1. Al1 Ge2 Ni1 Sr1 (space group I4mm): PBEsol+DMFT largest screened d-shell local moment in the paramagnetic phase 0.034 μB, largest instantaneous d-shell moment m_inst 0.963 μB, quasiparticle mass enhancement factor m*/m_b 1.075